DFT results

DFT-PBEsol gives Al₃GaBSb₅ (space group R3m) an electronic DOS in a window of about ±0.2 eV centered on the Fermi energy of 0.034 states/eV per atom.